DFT results

| Crystal | Case | Functional | Remark | Minimum stable charge [e] |
|---|---|---|---|---|
| m-hafnium(IV) oxide | complex of a F-for-O substitution and a La-for-Hf substitution (F_O–La_Hf) | HSE | shallow levels aren't counted | -2 |